Simulation summary

compound & space group & case & theory & result \\
\hline
TiSe & - & (100) thin film, thickness ≈ 10 Å, B substituted for the outermost Se & DFT (PBEsol) & average DOS within approximately ±0.2 eV of the Fermi level 0.730 states/eV per atom; spin polarisation near the Fermi level -15.07 %; max. atomic spin moment m$_s$ 0.228 μ_B \\
(100)-oriented Ru$_2$Ir surface & No. 71 & d$_{slab}$ = 6.8 Å & MACE-MPA-0 (machine-learned potential) & surface energy γ 2.9 J/m² \\
Y$_2$O$_3$ & No. 167 & point defect Hg$_\text{Y}$, site fraction 1/12 & DFT (PBE) & M$_{tot}$ per cell 1 μ_B; max. atomic spin moment m$_s$ 0.116 μ_B \\
zinc-blende CdS & No. 216 & - & PBE+D3(BJ) & maximum zone-centre vibrational frequency of the computational cell 286.9 1/cm \\